Calculated properties

Mg<sub>3</sub>In<sub>2</sub>S<sub>6</sub> (space group P-3m1)
functional: HSE06
calculated energy band gap: 2.24 eV